DFT results

formula; space group; case; method; surface energy [J/m²]
K2Na2ThO4; C2/m; (001) surface, 14.2 Å film; DFT-HSE06; 0.3